Calculated properties

Formula; Symmetry; System; Theory; Work function [eV]
tantalum telluride Ta3Te4; P6_3/m; (0001) facet, 8.9 Å film; DFT (PBEsol); 4.34
zirconium cobalt silicide ZrCoSi; P4/nmm; (100) facet, 13.0 Å film; DFT (LDA); 4.13
intermetallic SrSc4Zn5; P4/mmm; (101) facet, 10.0 Å film; DFT (r2SCAN); 3.39
intermetallic FeCo7; P-6m2; (11-20) facet, 4.9 Å film; DFT (PBEsol); 4.53